an adlayer of atomic Al on Al-terminated NiAl(100) (1.0 nm² cell) was studied in r2SCAN+rVV10//rev-vdW-DF2 (remark: not checked against measurements; lies above a mixture of thinner and denser layers in rev-vdW-DF2), where its mean formation energy per adsorbate under Al-rich conditions (μ_Al of the bulk solid) at 10.0 nm⁻² equals -0.13 eV.

NH on Ru(10-15) (1.35 nm² cell) was studied in r2SCAN+rVV10//rev-vdW-DF2, where its E_f per adsorbate at 0.7 nm⁻² (average, referenced to NH3(g) and H2(g)) equals -0.70 eV, its E_f per adsorbate at 3.0 nm⁻² (average, referenced to NH3(g) and H2(g)) equals -0.68 eV, its E_f per adsorbate at 5.9 nm⁻² (average, referenced to NH3(g) and H2(g)) equals -0.54 eV, its E_f per adsorbate at 8.9 nm⁻² (average, referenced to NH3(g) and H2(g)) equals -0.35 eV, its E_f per adsorbate at 11.8 nm⁻² (average, referenced to NH3(g) and H2(g)) equals -0.14 eV and its E_f per adsorbate at 14.8 nm⁻² (average, referenced to NH3(g) and H2(g)) equals 0.09 eV.

the SiH3-covered Si-terminated HfSi(210) surface (cell axes b < c < a) (1.07 nm² cell) was studied in RPBE//rev-vdW-DF2 (remark: not checked against measurements), where its E_f per adsorbate at 0.9 nm⁻² (average, referenced to SiH4(g) and H2(g)) equals -0.44 eV, its E_f per adsorbate at 1.9 nm⁻² (average, referenced to SiH4(g) and H2(g)) equals -0.44 eV, its E_f per adsorbate at 2.8 nm⁻² (average, referenced to SiH4(g) and H2(g)) equals -0.42 eV, its E_f per adsorbate at 3.7 nm⁻² (average, referenced to SiH4(g) and H2(g)) equals -0.42 eV, its E_f per adsorbate at 4.7 nm⁻² (average, referenced to SiH4(g) and H2(g)) equals -0.30 eV and its E_f per adsorbate at 5.6 nm⁻² (average, referenced to SiH4(g) and H2(g)) equals -0.23 eV.

an adlayer of dmap on Ni/Si-terminated NiSi(010) (axes b < a < c) (1.16 nm² cell, dmap: 1-dimethylamino-2-propoxide) was studied in rev-vdW-DF2 (remark: not checked against measurements), where its ΔE_f per adsorbate at θ = 0.9 nm⁻² (ref. CH4(g), H2O(g), NH3(g), H2(g)) equals 2.33 eV, its ΔE_f per adsorbate at θ = 1.7 nm⁻² (ref. CH4(g), H2O(g), NH3(g), H2(g)) equals 2.48 eV, its ΔE_f per adsorbate at θ = 2.6 nm⁻² (ref. CH4(g), H2O(g), NH3(g), H2(g)) equals 2.73 eV, its ΔE_f per adsorbate at θ = 3.5 nm⁻² (ref. CH4(g), H2O(g), NH3(g), H2(g)) equals 3.01 eV and its ΔE_f per adsorbate at θ = 4.3 nm⁻² (ref. CH4(g), H2O(g), NH3(g), H2(g)) equals 3.47 eV.

an adlayer of CH3C on Al-terminated Al3Ta(110) (1.4 nm² cell) was studied in r2SCAN+rVV10//rev-vdW-DF2 (remark: not checked against measurements; the surface itself rearranges; at best metastable in rev-vdW-DF2; may be too high, as it was run without spin), where its E_f per adsorbate at 10.0 nm⁻² (average, referenced to CH4(g) and H2(g)) equals 2.93 eV.

Within r2SCAN+rVV10//rev-vdW-DF2, adsorbed NH on the Al/Ru-terminated (110) surface of RuAl (1.01 nm² cell) (remark: not checked against measurements; the slab's lower magnetic state isn't used) is found to have an E_f per adsorbate at 1.0 nm⁻² (average, referenced to NH3(g) and H2(g)) of -0.63 eV, an E_f per adsorbate at 3.9 nm⁻² (average, referenced to NH3(g) and H2(g)) of -0.62 eV, an E_f per adsorbate at 5.9 nm⁻² (average, referenced to NH3(g) and H2(g)) of -0.57 eV, an E_f per adsorbate at 7.9 nm⁻² (average, referenced to NH3(g) and H2(g)) of -0.51 eV, an E_f per adsorbate at 9.9 nm⁻² (average, referenced to NH3(g) and H2(g)) of -0.45 eV and an E_f per adsorbate at 11.8 nm⁻² (average, referenced to NH3(g) and H2(g)) of -0.38 eV.

Br-covered tetragonal WSi2(112) surface with Si termination (atomic Br adlayer) (1.24 nm² cell) was studied in r2SCAN+rVV10//rev-vdW-DF2 (remark: not checked against measurements), where its E_form per adsorbate (mean, 0.8 nm⁻², Br2(g) reference) equals -2.25 eV, its E_form per adsorbate (mean, 3.2 nm⁻², Br2(g) reference) equals -2.16 eV and its E_form per adsorbate (mean, 4.8 nm⁻², Br2(g) reference) equals -2.10 eV.

Within RPBE//rev-vdW-DF2, an atomic P overlayer on Si-terminated RhSi(011) in the MnP structure, with axes b < a < c (1.58 nm² cell) (remark: not checked against measurements; lies above a mixture of thinner and denser layers in rev-vdW-DF2) is found to have an E_f per adsorbate at 5.1 nm⁻² (average, referenced to PH3(g) and H2(g)) of -0.39 eV.

Within r2SCAN+rVV10//rev-vdW-DF2, an adlayer of CH3O on Ni-terminated δ-Ni2Si(100) (axes b < a < c) (1.05 nm² cell) (remark: not checked against measurements; the surface itself rearranges) is found to have an average formation energy ΔE_form per adsorbed species at 8.6 adsorbates/nm², with gaseous CH4, H2O and H2 as references of 0.67 eV and an average formation energy ΔE_form per adsorbed species at 9.6 adsorbates/nm², with gaseous CH4, H2O and H2 as references of 0.81 eV.

Within RPBE//rev-vdW-DF2, an adlayer of CuCp on Cu(111) (0.9 nm² cell) (remark: not checked against measurements; lies above a mixture of thinner and denser layers in rev-vdW-DF2) is found to have an E_f per adsorbate at 2.2 nm⁻² (average, referenced to Cu(s), CH4(g) and H2(g)) of 7.18 eV.

the SiF-covered Si-terminated TiSi(210) surface (cell axes b < c < a) (0.97 nm² cell) was studied in r2SCAN+rVV10//rev-vdW-DF2 (remark: not checked against measurements; lies above a mixture of thinner and denser layers in rev-vdW-DF2), where its average formation energy ΔE_form per adsorbed species at 4.1 adsorbates/nm², with gaseous HF, SiH4 and H2 as references equals -1.47 eV.

Within optB88-vdW//rev-vdW-DF2, F/C54-TiSi2(131) (atomic adlayer, Si/Ti-terminated surface, a < b < c) (1.11 nm² cell) (remark: not checked against measurements; the surface itself rearranges; at best metastable in rev-vdW-DF2; may be far too high, as forms that rebuild the surface were set aside) is found to have an E_form per adsorbate (mean, 18.1 nm⁻², F2(g) reference) of -3.65 eV.

CH3O* on Ru/Si-terminated RuSi(110) (CsCl-type) (0.97 nm² cell) was studied in r2SCAN+rVV10//rev-vdW-DF2 (remark: not checked against measurements; the surface itself rearranges; at best metastable in rev-vdW-DF2; may be far too high, as forms that rebuild the surface were set aside), where its average formation energy ΔE_form per adsorbed species at 10.3 adsorbates/nm², with gaseous CH4, H2O and H2 as references equals 0.83 eV, its average formation energy ΔE_form per adsorbed species at 11.3 adsorbates/nm², with gaseous CH4, H2O and H2 as references equals 1.01 eV and its average formation energy ΔE_form per adsorbed species at 12.3 adsorbates/nm², with gaseous CH4, H2O and H2 as references equals 1.21 eV.

a Cp adlayer on silicon-terminated Mo5Si3(110) (1.01 nm² cell) was studied in RPBE//rev-vdW-DF2 (remark: not checked against measurements; at best metastable in rev-vdW-DF2), where its E_f per adsorbate at 6.0 nm⁻² (average, referenced to CH4(g) and H2(g)) equals 7.97 eV.

Within rev-vdW-DF2, adsorbed NH on the Si/Ti-terminated (0001) surface of Ti5Si3 (1.44 nm² cell) (remark: not checked against measurements; the program warned about an electronic state) is found to have an E_f per adsorbate at 0.7 nm⁻² (average, referenced to NH3(g) and H2(g)) of -2.04 eV and an E_f per adsorbate at 2.8 nm⁻² (average, referenced to NH3(g) and H2(g)) of -1.64 eV.

Within optB88-vdW//rev-vdW-DF2, CH3C on W(110) (1.14 nm² cell) is found to have an E_f per adsorbate at 10.5 nm⁻² (average, referenced to CH4(g) and H2(g)) of 1.23 eV.

Within RPBE//rev-vdW-DF2, Co adlayer on the mixed Al/Co-terminated CoAl(110) surface (0.91 nm² cell) (remark: not checked against measurements; may include the slab's own magnetism; the program warned about an electronic state) is found to have a mean formation energy per adsorbate under Co-rich conditions (μ_Co of the bulk solid) at 1.1 nm⁻² of 0.70 eV.

the NH2 adsorbate layer on the mixed Mo–Si termination of tetragonal MoSi2(110) (1.25 nm² cell) was studied in RPBE//rev-vdW-DF2 (remark: not checked against measurements), where its E_f per adsorbate at 0.8 nm⁻² (average, referenced to NH3(g) and H2(g)) equals -0.36 eV, its E_f per adsorbate at 3.2 nm⁻² (average, referenced to NH3(g) and H2(g)) equals -0.25 eV, its E_f per adsorbate at 5.6 nm⁻² (average, referenced to NH3(g) and H2(g)) equals -0.13 eV, its E_f per adsorbate at 7.2 nm⁻² (average, referenced to NH3(g) and H2(g)) equals -0.07 eV and its E_f per adsorbate at 8.8 nm⁻² (average, referenced to NH3(g) and H2(g)) equals 0.01 eV.

Al(CH3) overlayer on θ-CuAl2(001) with Al termination (1.46 nm² cell) was studied in rev-vdW-DF2 (remark: not checked against measurements; the surface itself rearranges), where its E_f per adsorbate at 5.5 nm⁻² (average, referenced to Al(s), CH4(g) and H2(g)) equals 0.03 eV, its E_f per adsorbate at 6.8 nm⁻² (average, referenced to Al(s), CH4(g) and H2(g)) equals 0.11 eV, its E_f per adsorbate at 8.2 nm⁻² (average, referenced to Al(s), CH4(g) and H2(g)) equals 0.23 eV and its E_f per adsorbate at 8.9 nm⁻² (average, referenced to Al(s), CH4(g) and H2(g)) equals 0.33 eV.

Within r2SCAN+rVV10//rev-vdW-DF2, an adlayer of RhCp on Rh(111) (1.57 nm² cell) (remark: not checked against measurements; the slab's lower magnetic state isn't used) is found to have an E_f per adsorbate at 5.7 nm⁻² (average, referenced to Rh(s), CH4(g) and H2(g)) of 6.58 eV.

Within RPBE//rev-vdW-DF2, an overlayer of SiH on Si-terminated Mo3Si(110) (1.35 nm² cell) (remark: not checked against measurements; at best metastable in rev-vdW-DF2) is found to have an E_f per adsorbate at 14.8 nm⁻² (average, referenced to SiH4(g) and H2(g)) of 0.23 eV.

Within RPBE//rev-vdW-DF2, an adlayer of CH3CH(CH3)O on Al-terminated γ-TiAl(110) (1.37 nm² cell) (remark: not checked against measurements) is found to have an average formation energy ΔE_form per adsorbed species at 0.7 adsorbates/nm², with gaseous CH4, H2O and H2 as references of 1.84 eV, an average formation energy ΔE_form per adsorbed species at 1.5 adsorbates/nm², with gaseous CH4, H2O and H2 as references of 1.85 eV, an average formation energy ΔE_form per adsorbed species at 2.2 adsorbates/nm², with gaseous CH4, H2O and H2 as references of 1.98 eV, an average formation energy ΔE_form per adsorbed species at 2.9 adsorbates/nm², with gaseous CH4, H2O and H2 as references of 1.95 eV, an average formation energy ΔE_form per adsorbed species at 3.7 adsorbates/nm², with gaseous CH4, H2O and H2 as references of 2.03 eV and an average formation energy ΔE_form per adsorbed species at 4.4 adsorbates/nm², with gaseous CH4, H2O and H2 as references of 2.14 eV.

Within RPBE//rev-vdW-DF2, Si adlayer on the mixed Co/Si-terminated CoSi(100) surface (1.17 nm² cell) (remark: not checked against measurements; at best metastable in rev-vdW-DF2) is found to have an E_f per adsorbate at 16.2 nm⁻² (average, referenced to SiH4(g) and H2(g)) of -0.01 eV.

an overlayer of CH3O on Si-terminated CoSi2(111) (1.12 nm² cell) was studied in r2SCAN+rVV10//rev-vdW-DF2 (remark: not checked against measurements; the surface itself rearranges; may be far too high, as forms that rebuild the surface were set aside), where its average formation energy ΔE_form per adsorbed species at 11.7 adsorbates/nm², with gaseous CH4, H2O and H2 as references equals 0.66 eV and its average formation energy ΔE_form per adsorbed species at 12.6 adsorbates/nm², with gaseous CH4, H2O and H2 as references equals 0.89 eV.

Within RPBE//rev-vdW-DF2, OH* on Si-terminated PtSi(011) (axis setting b < a < c) (1.58 nm² cell) (remark: not checked against measurements; the surface itself rearranges; lies above a mixture of thinner and denser layers in rev-vdW-DF2; may be far too high, as forms that rebuild the surface were set aside) is found to have an E_f per adsorbate at 10.8 nm⁻² (average, referenced to H2O(g) and H2(g)) of -0.54 eV and an E_f per adsorbate at 12.0 nm⁻² (average, referenced to H2O(g) and H2(g)) of -0.45 eV.

CH on Co(0001) (0.85 nm² cell) was studied in RPBE//rev-vdW-DF2 (remark: not checked against measurements; the program warned about an electronic state), where its E_f per adsorbate at 9.4 nm⁻² (average, referenced to CH4(g) and H2(g)) equals 1.49 eV and its E_f per adsorbate at 11.8 nm⁻² (average, referenced to CH4(g) and H2(g)) equals 1.62 eV.

Mo(321) with an adlayer of Al atoms (1.11 nm² cell) was studied in RPBE//rev-vdW-DF2 (remark: not checked against measurements), where its mean formation energy per adsorbate under Al-rich conditions (μ_Al of the bulk solid) at 0.9 nm⁻² equals -1.10 eV, its mean formation energy per adsorbate under Al-rich conditions (μ_Al of the bulk solid) at 5.4 nm⁻² equals -1.34 eV, its mean formation energy per adsorbate under Al-rich conditions (μ_Al of the bulk solid) at 10.8 nm⁻² equals -1.06 eV and its mean formation energy per adsorbate under Al-rich conditions (μ_Al of the bulk solid) at 16.2 nm⁻² equals -0.73 eV.

Within r2SCAN+rVV10//rev-vdW-DF2, an adlayer of atomic C on Mo/N-terminated β-Mo2N(001) (1.08 nm² cell) (remark: not checked against measurements; the surface itself rearranges; may be far too high, as forms that rebuild the surface were set aside) is found to have an E_f per adsorbate at 8.3 nm⁻² (average, referenced to CH4(g) and H2(g)) of 1.36 eV, an E_f per adsorbate at 9.3 nm⁻² (average, referenced to CH4(g) and H2(g)) of 1.47 eV and an E_f per adsorbate at 11.1 nm⁻² (average, referenced to CH4(g) and H2(g)) of 1.90 eV.

Within rev-vdW-DF2, adsorbed layer of O atoms on Si-terminated NbSi2(10-12) (1.53 nm² cell) (remark: not checked against measurements; the surface itself rearranges) is found to have an E_form per adsorbate (mean, 2.0 nm⁻², O2(g) reference) of -3.85 eV, an E_form per adsorbate (mean, 5.9 nm⁻², O2(g) reference) of -3.80 eV, an E_form per adsorbate (mean, 7.8 nm⁻², O2(g) reference) of -3.77 eV, an E_form per adsorbate (mean, 11.7 nm⁻², O2(g) reference) of -3.76 eV, an E_form per adsorbate (mean, 13.7 nm⁻², O2(g) reference) of -3.75 eV and an E_form per adsorbate (mean, 15.6 nm⁻², O2(g) reference) of -3.72 eV.

Within rev-vdW-DF2, an adlayer of SiH on Pt(111) (1.29 nm² cell) (remark: the surface itself rearranges) is found to have an E_f per adsorbate at 7.0 nm⁻² (average, referenced to SiH4(g) and H2(g)) of -2.00 eV.

Within optB88-vdW//rev-vdW-DF2, a layer of atomically adsorbed Br on the (010) facet of ScSi terminated by scandium and silicon (indexed with c < a < b) (1.16 nm² cell) (remark: not checked against measurements; at best metastable in rev-vdW-DF2; the program warned about an electronic state) is found to have an E_form per adsorbate (mean, 9.5 nm⁻², Br2(g) reference) of -2.18 eV.

Within optB88-vdW//rev-vdW-DF2, an adlayer of atomic H on Si-terminated NiSi2(111) (1.15 nm² cell) (remark: not checked against measurements; the surface itself rearranges) is found to have an E_form per adsorbate (mean, 15.6 nm⁻², H2(g) reference) of -0.05 eV, an E_form per adsorbate (mean, 18.2 nm⁻², H2(g) reference) of -0.01 eV and an E_form per adsorbate (mean, 23.4 nm⁻², H2(g) reference) of 0.08 eV.